Simulation summary

According to r2SCAN, Na2O in Pnma (+3% uniaxial deformation along [100], cell otherwise fixed) has an electron effective mass m* of 0.34 m_e.

At the r2SCAN level, TaAlO4 in P-4m2 (remark: doubtful) shows an electron effective mass m* of 0.85 m_e.

According to r2SCAN, Cd4Se2STe in Pmm2 has an electron effective mass m* of 0.10 m_e.

At the vdW-DF level, Ta2O5 in Pmmn (+2.25% biaxial strain in the (001) plane) shows an electron effective mass m* of 0.43 m_e.

According to r2SCAN, AlRbPBr in Cc (ε_biax = +0.5% in the (100) plane) has an electron effective mass m* of 0.31 m_e.

According to PBEsol, MgSiO3 in C2/m (+4.5% biaxial strain in the (001) plane, other dimensions held) has an electron effective mass m* of 0.42 m_e.

At the PBEsol level, Mg3ZnS3Se in Pmm2 (-2% biaxial strain in the (001) plane) shows an electron effective mass m* of 0.22 m_e.

According to PBEsol, ZnAg2SiSe4 in I-4 has an electron effective mass m* of 0.09 m_e.

According to PBE, a two-dimensional (2D) nanosheet of GeSb2SeTe3 (remark: doubtful: the gap is so narrow that the bands may be inverted) has an electron effective mass m* of 0.10 m_e.

According to PBEsol, Sc2MgO4 in I4/mmm (fixed MgY2O4 cell) has an electron effective mass m* of 0.85 m_e.

At the TASK level, K3TeF in Pm-3m (ε_biax = -1.2% in the (001) plane) shows an electron effective mass m* of 0.46 m_e.

According to LDA, spinel CdY2S4 in Fd-3m (ε_biax = -3% in the (001) plane) has an electron effective mass m* of 0.20 m_e.

According to WC, ordered Cd0.25Zn0.75O in Amm2 (remark: doubtful: the gap is so narrow that the bands may be inverted) has an electron effective mass m* of 0.08 m_e.

According to PBE, geikielite (TiMgO3) in R-3 (remark: doubtful) has an electron effective mass m* of 3.71 m_e.

According to PBEsol, ZrSiO4 in Pnc2 (on the lattice of ZrTiO4) has an electron effective mass m* of 1.15 m_e.

According to LDA (VWN), lonsdaleite (C) in P63/mmc (at 6 GPa) has an electron effective mass m* of 0.37 m_e. Experimentally, C (diamond, Fd-3m) at ambient pressure has an electron mass of 0.386 m_e (single crystal, conductivity, time-resolved cyclotron resonance).

According to PBE, Al3Ga3AsP5 in P1 (at p = 1.5 GPa) has an electron effective mass m* of 0.44 m_e.

According to PBE, Al3As2Sb in P3m1 has an electron effective mass m* of 0.09 m_e.

According to PBE, ordered Hf0.25Ti0.75O2 in Cmmm (+2% uniaxial deformation along [100], cell otherwise fixed) (remark: doubtful) has an electron effective mass m* of 0.91 m_e.

At the rVV10 level, Y2PF3 in Cmmm shows an electron effective mass m* of 0.81 m_e.

According to PBE, Zr2PbBaO6 in Amm2 (remark: doubtful: the result may have an error that comes from the set-up or the analysis) has an electron effective mass m* of 0.62 m_e.

At the optB88-vdW level, LiBiZr2O6 in P4/mmm shows an electron effective mass m* of 0.46 m_e.

According to PBE+D3(BJ), ordered GaTe0.5Se0.5 in P-3m1 (remark: doubtful) has an electron effective mass m* of 0.08 m_e.

According to r2SCAN, ordered In0.25Ga0.75Se in P3m1 (ε_biax = -0.5% in the (0001) plane) has an electron effective mass m* of 0.13 m_e.

At the PBE level, GaMg6LiO8 in P4/mmm (-2% strain applied along the [110] axis) shows an electron effective mass m* of 0.43 m_e.

According to r2SCAN, Rb2S3 in Cmc21 (fixed K2S3 cell) has an electron effective mass m* of 0.57 m_e.

According to PBE, Mo2WS4Se2 in P3m1 (+0.75% strain applied along the [1-100] axis) has an electron effective mass m* of 0.62 m_e.

According to PBEsol, Sn2MgO5 in Cmcm (at p = 5 GPa) has an electron effective mass m* of 0.28 m_e.

At the PBEsol level, ordered Ga0.2Al0.8P in R3m (ε_biax = +2% in the (0001) plane) shows an electron effective mass m* of 0.34 m_e.

At the PBEsol level, ScAlO3 in Cm (remark: doubtful) shows an electron effective mass m* of 1.27 m_e.

According to PBE, InGa2AlO6 in Cm (at 6 GPa) has an electron effective mass m* of 0.24 m_e.

According to PBE, Al2InScO6 in R3 has an electron effective mass m* of 0.39 m_e.